Computed values

Compound & Symmetry & System & Functional & Remark & Result & measured \\
\hline
MnB2O4 & C2/c, No. 15 & double counting: following, kelvin: 600 & PBEsol+DMFT at 600 K & - & DMFT magnetic-ion character of the band-edge states (lesser of the two edge values, 0 if there is no gap or a broad band defines it) 70 %; average long-lived magnetic moment of the Mn atoms from DMFT 4.9 Bohr magnetons & - \\
CsK2Cu2Cl7 & Cmce & - & r²SCAN+rVV10 & - & largest site-resolved magnetic moment 0.52 Bohr magnetons; μ_0M_s 0.00 T; energy of the lowest non-ferromagnetic order relative to the ferromagnetic state -97 meV per magnetic atom & - \\
Ga2GeSe & P-4m2 & - & r²SCAN & - & ΔHf -0.34 eV/atom & - \\
Pd6PtZn2Tl & Cmmm, No. 65 & - & r²SCAN & - & volumetric mass density 12.65 g/cm³; ΔE vs. competing phases 79 meV/atom; atomization energy per atom 3.83 eV/atom; total DOS at the Fermi energy 0.37 per eV per atom & - \\
CaNd2Te4 & R-3m, No. 166 & - & GGA-PBE & - & mean atomic volume 37.8 Å³/atom & - \\
CeAg2Al5 & Immm, No. 71 & - & r²SCAN & the magnetic order is undecided & net magnetic moment μ 0.14 μB/atom & - \\
FeBrCl2 & C2/m, No. 12 & - & r²SCAN+rVV10 & - & calculated Eg 1.01 eV & - \\
CoFe2O4 & Imma & - & HSE06 & - & largest site-resolved magnetic moment 4.00 Bohr magnetons; μ_0M_s 0.48 T; energy of the lowest non-ferromagnetic order relative to the ferromagnetic state -198 meV per magnetic atom & CoFe2O4 (spinel, Fd-3m): saturation magnetisation = 0.534 T (298 K) \\